Computed values

reconstructed clean β-Si$_{3}$N$_{4}$(0001), one impact of a neutral 50 eV Ar atom, impacting along the normal, in-plane distances 1.78 Å from N (0.8 Å below the top) and 0.46 Å from Si (1.9 Å below the top), at 0 K, when the force on the projectile peaks / r²SCAN+rVV10 on r²SCAN geometries (remark: not checked against measurements; one trajectory, not a mean) / system potential energy measured from that of the unperturbed target and the free projectile 24.12 eV
reaction SiCl* → Cl* + Si* on Ni-terminated δ-Ni2Si(100) (axes b < a < c) precovered with 15.3 Si per nm², surface cell area 1.05 nm² / RPBE//rev-vdW-DF2 (remark: not checked against measurements; the surface itself rearranges) / reaction energy for separately adsorbed reactants and products -0.09 eV